Within vdW-DF, GeGa₄Te₇ in P-3m1 is found to have a N(E) within ~0.4 eV of E_F of 0.478 states/eV per atom.

Within LDA, Zn₃Bi₂S₂Cl₈ in C2/m is found to have a volume per atom of 21.8 Å³ per atom.

HfGeSi₄N₈ in Pm was studied in GGA-PBEsol, where its reciprocal of the direction-averaged inverse hole effective mass equals 1.246 m_e, its Hill-averaged shear modulus G_H equals 39.38 GPa, its E_VRH equals 110.8 GPa, its Poisson's ratio from the Hill-averaged bulk and shear moduli equals 0.407 and its longitudinal sound speed in the polycrystalline material equals 7.236 km/s.

Within revPBE, a free-standing 2D crystal of GeBiSbTe₄ (remark: doubtful) is found to have an electron affinity (EA) of 4.88 eV.

Within r²SCAN, TaNbCo3Cu3 in P-6m2 (-1.2% biaxial strain in the (11-20) plane) is found to have a volume per atom of 12.2 Å³ per atom.

Zr₁₀Al₃As₃ in P-62m was studied in SevenNet-0 (machine-learned potential), where its wavenumber of the lowest-lying optical phonon at the Brillouin zone centre (negative if imaginary) equals 53.12 cm-1.

Within revTPSS, AgF₂H in R-3m (remark: doubtful) is found to have a reciprocal of the direction-averaged inverse hole effective mass of 6.207 m_e.

Mg3Cd4HgSe8 in Pm (-1% biaxial strain in the (010) plane) was studied in WC, where its calculated E_gap equals 0.81 eV.

WMo2N3 in Cm was studied in optB88-vdW, where its N(E) within ~0.4 eV of E_F equals 0.467 states/eV per atom.

Within GGA-PBEsol, fcc aluminum is found to have a mass per unit volume of 2.760 g/cm^3, a mean NN distance of 2.842 angstrom, an a-axis length of 4.019 angstrom and an average of the 12 shortest interatomic distances from the Al site of 2.842 angstrom. In experiments on it, the density is 2.7 g/cm³ (cast) and a = 4.05 Å.

epsilon-iron monosilicide was studied in LDA, where its volume per atom equals 10.5 Å³ per atom.

Within GGA-PBE, MgBeTe4 in P21/c (remark: doubtful) is found to have a reciprocal of the direction-averaged inverse hole effective mass of 0.256 m_e.